First-principles data

compound  symmetry  case  method  remark  result
TiCoIrCu  P4222  in the unit cell of TiCoIrAl  r²SCAN  doubtful  density of states within about 0.4 eV of the Fermi energy 0.697 states/eV per atom; spin polarisation near the Fermi level -40.21 %; largest local spin magnetic moment μ_spin 1.705 Bohr magnetons
NbMo3S7Se  P3m1  -  rVV10  -  density of states within about 0.4 eV of the Fermi energy 0.220 states/eV per atom; GH 30.89 GPa; VRH-averaged elastic modulus E 78.16 GPa; elastic stiffness constant C11 188.1 GPa; elastic stiffness constant C12 55.38 GPa; elastic stiffness constant C13 12.70 GPa
Co2Ag2CuIr  C2/m  -  PBEsol  -  density of states within about 0.4 eV of the Fermi energy 0.957 states/eV per atom; spin polarisation near the Fermi level -53.63 %; largest local spin magnetic moment μ_spin 1.851 Bohr magnetons
TaGe  Cmmm  -  r²SCAN  -  density of states within about 0.4 eV of the Fermi energy 0.767 states/eV per atom
InBi2Te4  R-3m  R-3m atomic arrangement with 20% mixed pairs  v2-sregTM  -  density of states within about 0.4 eV of the Fermi energy 0.316 states/eV per atom
Cr2TaNbC4  R-3m  R-3m atomic arrangement with 40% mixed pairs  GAM  -  density of states within about 0.4 eV of the Fermi energy 0.419 states/eV per atom; spin polarisation near the Fermi level 32.82 %; largest local spin magnetic moment μ_spin 2.345 Bohr magnetons
GeIn4STe6  P-3m1  -2% biaxial strain in the (0001) plane  HSE06  -  density of states within about 0.4 eV of the Fermi energy 0.174 states/eV per atom
Mg7P3  P63mc  -  r²SCAN  -  density of states within about 0.4 eV of the Fermi energy 0.294 states/eV per atom
NpC6  P4/mmm  -  PBEsol  not the ground state  density of states within about 0.4 eV of the Fermi energy 0.897 states/eV per atom; largest local spin magnetic moment μ_spin 3.427 Bohr magnetons
BaPdAgBiSb  Pma2  -  SCAN+rVV10  -  density of states within about 0.4 eV of the Fermi energy 0.383 states/eV per atom
PtSbS  P213  at 6 GPa  PBEsol  -  density of states within about 0.4 eV of the Fermi energy 0.410 states/eV per atom
Cr3NiP4  Pm  -  MS-B86bl  -  density of states within about 0.4 eV of the Fermi energy 0.440 states/eV per atom; spin polarisation near the Fermi level -12.46 %; largest local spin magnetic moment μ_spin 1.349 Bohr magnetons
Ga6AsBi5  R3  -  r²SCAN  -  density of states within about 0.4 eV of the Fermi energy 0.067 states/eV per atom
PuRu2Si2  Fmmm  +1.2% (001) biaxial strain  MVS  not the ground state  density of states within about 0.4 eV of the Fermi energy 0.541 states/eV per atom; largest local spin magnetic moment μ_spin 4.882 Bohr magnetons
YRu4Si6  I-42m  -4.5% uniaxial strain along [110], other dimensions held  AM05  -  density of states within about 0.4 eV of the Fermi energy 0.338 states/eV per atom
PtPd2Cu9  P4/mmm  uniaxial ε_[100] = -3%, ε⊥ = 0  PBEsol  -  density of states within about 0.4 eV of the Fermi energy 0.418 states/eV per atom; E_strain 8.676 meV per atom; applied uniaxial stress (σ > 0 for tension) -7.340 GPa
MnFePtNi9  P4mm  -1.2% (001) biaxial strain  PBEsol  -  density of states within about 0.4 eV of the Fermi energy 1.197 states/eV per atom; spin polarisation near the Fermi level -28.17 %; largest local spin magnetic moment μ_spin 3.163 Bohr magnetons; E_strain 2.875 meV per atom; average in-plane stress (tensile positive) -3.515 GPa
Hf2Ti2S5Se3  Pm  -  LDA  -  density of states within about 0.4 eV of the Fermi energy 0.223 states/eV per atom
Ir3RuS8  R-3  -  PBEsol  -  density of states within about 0.4 eV of the Fermi energy 0.611 states/eV per atom
Y6AsBi3Sb2  C2  -  vdW-DF-C09  -  density of states within about 0.4 eV of the Fermi energy 0.173 states/eV per atom
Ni8CuRhAl10  I4/mmm  -  r²SCAN  -  density of states within about 0.4 eV of the Fermi energy 0.411 states/eV per atom
W2Mo2CrN5  P3m1  P3m1 atomic arrangement with 9% mixed pairs  r²SCAN  -  density of states within about 0.4 eV of the Fermi energy 0.666 states/eV per atom
Hf7AlC2N2  Pmm2  +1.5% (001) biaxial strain  r²SCAN  -  density of states within about 0.4 eV of the Fermi energy 0.455 states/eV per atom; E_strain 8.707 meV per atom; average in-plane stress (tensile positive) 5.980 GPa
VHf3S4Te4  P3m1  -  TPSS  -  density of states within about 0.4 eV of the Fermi energy 0.386 states/eV per atom; spin polarisation near the Fermi level 37.08 %; largest local spin magnetic moment μ_spin 1.379 Bohr magnetons
Ta11Mo  Immm  -  SOGGA11  -  density of states within about 0.4 eV of the Fermi energy 1.266 states/eV per atom
C12H8N2Te4  P-1  -  HSE06+D3(BJ)  -  density of states within about 0.4 eV of the Fermi energy 0.071 states/eV per atom
CoAu7  I4/mmm  -  HSE06  -  density of states within about 0.4 eV of the Fermi energy 0.243 states/eV per atom; largest local spin magnetic moment μ_spin 2.095 Bohr magnetons
Sc8Pt4Cu2ZnCd  P2/m  -  HSE06  -  density of states within about 0.4 eV of the Fermi energy 0.466 states/eV per atom
Ba2SrAg3In9  Fmm2  -  r²SCAN+D3(BJ)  -  density of states within about 0.4 eV of the Fermi energy 0.411 states/eV per atom
TaRu3O8  R-3  -  PBEsol  -  density of states within about 0.4 eV of the Fermi energy 0.685 states/eV per atom
HfTiNi2Cu2In2  I-4  -  r²SCAN  -  density of states within about 0.4 eV of the Fermi energy 0.495 states/eV per atom; E − E(P-4m2 order, 100% unlike pairs) 124.5 meV per atom
Sn3C6Si5  R3m  -  LDA  -  density of states within about 0.4 eV of the Fermi energy 0.168 states/eV per atom